Calculated properties

We ran Boltzmann equation in r2SCAN, with Bi's mass set to 74.9 on BiSbO5 in P212121 (temperature: 300, mass of: Bi, mass: 74.9) and found that its average lattice thermal conductivity at 300 K (BTE, r2SCAN) with the atomic mass of one element changed is 2.53 W/(m·K), its largest eigenvalue of κ_lat (r2SCAN, phonon BTE, T = 300 K, one element's mass altered) is 2.74 W/(m·K), its r2SCAN BTE phonon thermal conductivity κph in the direction of poorest heat conduction at 300 K, with one element assigned a different mass is 2.35 W/(m·K), its κL,max/κL,min at 300 K (r²SCAN, BTE, mass of one element modified) is 1.17, its direction-averaged κL at 300 K without isotope scattering (r2SCAN phonon BTE, modified atomic mass for one element) is 2.54 W/(m·K) and its r²SCAN BTE mode-averaged phonon linewidth normalized by frequency at 300 K with mass substitution on one element is 2.20 %.